We ran PBE0-D3(BJ)/SMD//B3LYP-D4 on OH⁻ attack on Ge(SiH3)2(OH)–H (molecular model of SiGe) in water with rupture of the Ge–H bond (3 further explicit waters, etchant at 1 mol/L, a second alternative to the lowest path found, direct path with no adduct) (remark: this method missed its lab check; ωB97M-V's barriers for Ge and SiGe are far above those from measured etch rates) and found that its Gibbs free energy barrier at 25 °C (largest rise from the reactants or any preceding minimum) is 105.0 kJ mol⁻¹.
When the reaction [C5H7O2]* + Ru(chd)(CO)3 → [C5H7O2]Ru(chd)(CO)2* + CO (Ru(chd)(CO)3 = tricarbonyl(1,3-cyclohexadiene)ruthenium) at a full inhibitor layer of acetylacetone (enol) (bound by Hacac + NH2* → C5H7O2* + NH3; 3.4 per nm²), less one molecule per cell, on non-crystalline Si3N4 with 4.3 surface NH2 and 4.3 surface NH per square nanometer (1.16 nm² supercell, gas pressure 10 Pa) is calculated with transition-state theory on rev-vdW-DF2//r²SCAN+rVV10 (remark: not checked against measurements; a lower path may exist; from a constrained structure, not a true saddle; its edge-sharing tetrahedra may be unusually reactive; one patch of a glass that a learned potential made; the slab has a lower form; with estimated vibrations), the Arrhenius activation energy of the reaction from the adsorbed state at 250 °C is 1.86 eV, the log10 of the surface reaction rate constant relative to the adsorbed state, k in s⁻¹, T = 250 °C is -4.4, the log10 of the backward rate constant (s⁻¹) at 250 °C is 8.6 and the log10 of the reaction probability at 250 °C is -17.0.
When the loss of one H atom from adsorbed CH3N(CH3)CH2CH2NCH3 to the Ni/Si-terminated NiSi(111) surface, leaving CH3N(CH3)CH2CH2NCH2* and H* is calculated with rev-vdW-DF2 (remark: this method missed its lab check), the transition-state energy relative to the adsorbed reactant is 0.83 eV.
We ran HSE06 ΔSCF on r²SCAN+rVV10 geometries on a Cl atom (bonded to Ga of the surface) of the adsorbed product of the step MoO2Cl2 → MoO2Cl* + Cl* on clean GaAs(110) surface (θ = 0.74 nm⁻²) (remark: its lab check passed, but had no case like this; the product may have lower forms) and found that its Cl 2p3/2 XPS binding energy referred to the vacuum level of the surface before adsorption and calibrated to a single measured peak is 202.91 eV.
We ran LAK on r²SCAN geometries on a Zn atom (bonded to 4 O; 3.80 Å from the defect) at an O vacancy (charge 0; the missing O was bonded to 2 Ga and 1 Zn; nearest metals Ga at 1.6 Å, Ga at 1.6 Å, Zn at 2.0 Å, Zn at 3.8 Å and In at 3.8 Å) in amorphous form of InGaZnO4 (remark: such values missed their lab check; a learned potential made the glass) and found that its ⁶⁷Zn C_Q is -24.5 MHz.
When a C atom occupying a Mo lattice site (C_Mo) in hexagonal MoTe2 is calculated with DD-RSH-CAM (remark: this charge state isn't settled), the d_min(C–Mo), q = +2 is 1.95 angstrom, the off-center displacement of C (charge state +2) is 2.76 angstrom, the d_min(C–Mo), q = +1 is 1.96 angstrom, the off-center displacement of C (charge state +1) is 2.74 angstrom, the d_min(C–Mo), q = 0 is 1.95 angstrom and the off-center displacement of C (charge state 0) is 2.71 angstrom.
When the Cu interstitial (Cu_i) in sellaite (MgF2) is calculated with r²SCAN (remark: the spin is unsure; a lower state may be missing), the local magnetic moment on the Cu atom in charge state +2, within its PAW sphere is 0.76 Bohr magnetons and the local magnetic moment on the Cu atom in charge state 0, within its PAW sphere is 0.27 Bohr magnetons.
We ran harmonic transition-state theory on r²SCAN+rVV10//rev-vdW-DF2 on the surface reaction CH3CHCO(ads) + O(ads) → CH2CHCO(ads) + OH(ads) on Co(0001) (remark: the same calculation in rev-vdW-DF2 missed its lab check on barriers) and found that its log10 of the forward rate coefficient in s⁻¹ per surface site at 200 °C, for unit coverages of the reactants is 1.2, its log10 of the forward rate coefficient in s⁻¹ per surface site at 300 °C, for unit coverages of the reactants is 3.2, its log10 of the forward rate coefficient in s⁻¹ per surface site at 400 °C, for unit coverages of the reactants is 4.6 and its 300 °C reverse rate constant per site at unit coverages, log10(k/s⁻¹) is 0.3.
When the transition state of the gas-phase reaction WCl5 + Si(OOH)(OSiH3)3 → W(OOSi(OSiH3)3)Cl4 + HCl (doublet path; second reactant: a molecular model of a hydroperoxide; surface modeled: silica) is calculated with ωB97X-D3(BJ), the imaginary frequency magnitude is 760 cm^-1, the q_Hirshfeld (first reactant fragment) is 0.03 e and the total spin population on the atoms of the first reactant is 0.99.
We ran B2GP-PLYP-D3(BJ)//ωB97X-D3(BJ) on the gas-phase dissociative ionization e⁻ + CoCp2 → CoCp + Cp⁺ + 2 e⁻ (remark: not checked against measurements; a ground state's spin is unsure) and found that its thermodynamic threshold energy at 0 K is 11.85 eV.
When interstitial N in alpha-quartz SiO2 in P3221 is calculated with DD-RSH-CAM (remark: a lower state may be missing; the host's gap may be too wide; this method missed its lab check), the (-1/-3) defect level above the top of the valence band is 8.46 eV and the (-1/-3) defect level below the bottom of the conduction band is 2.46 eV.
When Hf0.5Zr0.5O2 in the tetragonal P42/nmc structure with Lu replacing 6.25% of the cations, charge-balanced by vacancies on 1.56% of the O sites (in-plane cell vectors of the polar phase's (111) plane scaled by +2% biaxial strain, own orientation of lowest energy, one special quasi-random Hf15Zr15Lu2O63 cell) is calculated with r²SCAN+rVV10 (remark: not checked against measurements; the tetragonal cell is distorted, and is tetragonal only on average), the pseudocubic lattice parameter, shortest axis is 5.116 angstrom, the length of the middle pseudocubic axis is 5.121 angstrom and the longest edge of the pseudocubic cell is 5.206 angstrom.